Formula & System & Method & Remark & Result \\
\hline
an extra Br atom in amorphous Ta36Si14N50 & mean over cells, without zero-point energy & PBEsol on rescaled r²SCAN geometries & not checked against measurements; a most stable site has a host atom moved to another place, and a lower one may have been missed; one hop may have a higher saddle; an unconverged hop may be higher; leaves out a cell with no converged saddle; for H in metallic glasses such barriers are mostly above the measured ones; a learned potential made the glass & activation energy of diffusion 4.16 eV \\
amorphous In-Ga oxide (In:Ga = 1:1) & Ga atom (bonded to 4 O; 3.66 Å from the defect) at an O vacancy (charge 0; the missing O was bonded to 2 In and 2 Ga; nearest metals In at 2.0 Å, Ga at 2.0 Å, Ga at 2.4 Å, In at 2.9 Å and In at 3.4 Å) & r2SCAN & such values missed their lab check; a learned potential made the glass & quadrupole coupling C_Q of ⁷¹Ga -20.2 MHz; field-gradient asymmetry η 0.59 \\